DFT results

DFT (LDA) predicts that Br-site Se in VPBr (space group P63mc, hexagonal) (1/8 substitution) has a density of states within about 0.4 eV of the Fermi level of 0.693 states/eV per atom, a spin polarisation near the Fermi level of 0.23 %, a net spin moment of the cell of 2.16 μB and a largest spin moment on one atom of 0.352 μB. DFT (PBEsol) predicts that CsErS4 (space group P4/nbm, tetragonal) (remark: not the ground state) has a volume of 24.3 Å³ per atom.